Calculated properties

Calculations on SrYAgBr₆ (P-31c, #163) with r2SCAN+rVV10 yield a field gradient Vzz (Y) of -0.48 ×10²¹ V/m², a field gradient's asymmetry (Y) of 0.00, a field gradient Vzz (Br) of -11.1 ×10²¹ V/m², a field gradient's asymmetry (Br) of 0.52, a quadrupole coupling size (Br) of 82.6 MHz and a highest NQR line (Br) of 43.1 MHz.

With r²SCAN, we obtain for ZrPt2Zn (Fm-3m) an electrons per atom (filled shells, Zr 4d) of 3.1, a band centre from the Fermi level (filled shells, Zr 4d) of -3.48 eV, an electrons per atom (filled shells, Pt 5d) of 9.0, a band centre from the Fermi level (filled shells, Pt 5d) of -3.72 eV, an electrons per atom (filled shells, Zn 3d) of 10 and a band centre from the Fermi level (filled shells, Zn 3d) of -7.50 eV.